First-principles data

amorphous SiO2/largely crystalline HfO2 with a layer of Ta-Y oxide containing 50% Ta and 50% Y
functional: r2SCAN with HSE06's opening
remark: a learned potential made the glass
calculated slab gap: 4.839 eV

amorphous SiO2/largely crystalline HfO2 with a layer of Be-Y oxide containing 50% Be and 50% Y
functional: r2SCAN with HSE06's opening
remark: a learned potential made the glass
calculated slab gap: 5.054 eV